[DFT (r2SCAN)] beta-SiC, point defect Mn_Si: nearest-neighbor Mn-C distance (charge state +1) = 1.91 Å, manganese displacement from the lattice site in the +1 charge state = 0.01 Å, nearest-neighbor Mn-C distance (charge state 0) = 1.95 Å, manganese displacement from the lattice site in the 0 charge state = 0.01 Å, nearest-neighbor Mn-C distance (charge state -1) = 2.00 Å, manganese displacement from the lattice site in the -1 charge state = 0.00 Å